Crystal & Space group & Case & Theory & Remark & Result \\
\hline
alpha-quartz silica & - & defect pair of an O monovacancy and Al replacing Si, charge 0, spin 1/2, about C1 symmetry, nucleus: O with 2 Si at 1.60 to 1.62 Å, 1.6 Å from the atom with the most spin, the lower in isotropic coupling's size of 2 such & r2SCAN on HSE06 geometries & this charge is never the stable one & electric quadrupole interaction constant eQV_zz/h of O-17 -5.10 MHz; Voronoi atomic spin population ρ 0.071 electrons \\
amorphous-phase Ga₂O₃ & - & Ga atom (bonded to 4 O at 1.80 to 1.86 Å), defect-free, melt-quenched sample 2 & r2SCAN with semicore states & such values missed their lab check; a learned potential made the glass & nuclear quadrupole coupling constant C_Q of ⁷¹Ga 12.5 MHz \\
fluorinated monoclinic ZrO2(-111), with 18.0 F per nm² & - & ligand transfer F* + SiCl4 → Cl* + SiFCl3, which hands Cl to a top Zr atom (originally bonded to 5 F and 3 O), 1.33 nm² cell & transition-state theory on HSE06-D3(BJ)//r2SCAN+rVV10 & r2SCAN+rVV10 missed its lab check on barriers; a higher saddle may lie on the way; the starting site has a lower form; the surface is metastable, as it has a lower form & log10 of the pseudo-first-order rate constant in s⁻¹ per free site, from the gas at 1 Torr and 150 °C -5.0; log10 of the pseudo-first-order rate constant in s⁻¹ per free site, from the gas at 1 Torr and 250 °C -3.9; log10 of the pseudo-first-order rate constant in s⁻¹ per free site, from the gas at 1 Torr and 350 °C -3.2; log10 k_ads→TS (s⁻¹) at 150 °C, adsorbed state as reactant -0.4; log10 k_ads→TS (s⁻¹) at 250 °C, adsorbed state as reactant 1.8; log10 k_ads→TS (s⁻¹) at 350 °C, adsorbed state as reactant 3.3 \\
gaseous CuCl(NCMe) & - & name: (acetonitrile)chlorocopper & ωB97M-V without VV10//ωB97X-D3(BJ) & - & magnitude of the dipole moment 11.59 D \\
Si in place of one Pt atom 4.6 Å below the Pt(111) surface & - & - & r2SCAN+rVV10 on rescaled rev-vdW-DF2 geometries & the same calculation in rev-vdW-DF2 missed its lab check on pure metals & energy to replace one platinum atom with silicon using the elemental solids as reservoirs -1.44 eV \\
parallel-stacked bilayer InSe in the AbbA BccB configuration & - & +1% equibiaxial strain, bottom-up stacking notation, uppercase anions & rev-vdW-DF2 & not checked against measurements & potential step ΔV (upper minus lower vacuum) -3.8 mV; interlayer shear frequency ω_S in the rigid-layer model 13.4 cm⁻¹; layer-breathing phonon frequency with the layers treated as rigid 23.4 cm⁻¹; avg. ESP at upper-layer atoms minus avg. ESP at lower-layer atoms -4.8 mV \\
Al(CH₃)₃ + HCOOH → Al(HCOO)(CH₃)₂ + CH₄ (gas-phase protonolysis) & - & - & transition-state theory with Eckart tunneling on CCSD(T)//ωB97X-D3(BJ) & the same calculation in ωB97M-V missed its lab check on rates; in ωB97M-V at 300 °C it's limited by collisions, so only an upper bound; overstated, as the saddle lies below the reactants & log10 of the high-pressure-limit rate constant (cm³ molecule⁻¹ s⁻¹) at 100 °C -9.4; log10 of the high-pressure-limit rate constant (cm³ molecule⁻¹ s⁻¹) at 200 °C -9.3; log10 of the high-pressure-limit rate constant (cm³ molecule⁻¹ s⁻¹) at 300 °C -9.4; log10 of the high-pressure-limit rate constant (cm³ molecule⁻¹ s⁻¹) at 400 °C -9.6 \\
amorphous Al₂O₃ with a surface OH density of 7.2 nm⁻² & - & C atom (bonded to 3 H and S) of intact adsorbed MeSO3H, 0.90 nm⁻² coverage & PBEsol ΔSCF on r2SCAN+rVV10 geometries & not checked against measurements; one small patch, and a learned potential made the glass; the surface is metastable, as it has a lower form; at best metastable, as a reacted form is lower & C 1s core-level shift relative to C bonded to 3 H and S in gas-phase MeSO3H -1.06 eV \\
orthorhombic nickel monosilicide & Pnma & Rh replacing Ni & r2SCAN & not checked against measurements & lowest principal elastic dipole moment (positive sign: defect expands the lattice) 4.2 eV; intermediate principal elastic dipole component (sign convention: positive = expansive) 5.3 eV; maximum eigenvalue of the elastic dipole tensor P_ij (positive = expansive) 6.5 eV \\
initially clean amorphous InGaZnO₄ after adsorption of 1.7 HBr/nm² & - & in-plane supercell area: 1.16 nm2 & rev-vdW-DF2//r2SCAN+rVV10 & a rebuilt layer, which a real surface needn't reach; one patch of a glass that a learned potential made & ΔV_vac relative to the unmodified surface, referenced to the bulk-like potential in the slab interior 0.11 eV \\
the reaction MoOCl2* → MoCl2* + O* on Si-terminated hexagonal MoSi2(10-11) & - & - & RPBE//rev-vdW-DF2 & - & activation energy from the adsorbed reactant 0.94 eV \\
gas-phase dissociative electron attachment e⁻ + SiH3(iBu) → SiH3 + iBu⁻ & - & - & ωB97M-V//ωB97X-D3(BJ) & not checked against measurements & thermodynamic threshold energy at 0 K 3.60 eV \\